Simulation summary

compound  symmetry  system  method  magnetic moment [Bohr magnetons per atom]
Co1 Ni3(1 1 0) surface  P4/mmm, tetragonal  3.5 Å slab  PBEsol+SOC  0.99
Al2 Fe1 La1 Ni1  P4/nmm, tetragonal  -  DFT (PBEsol)  0.13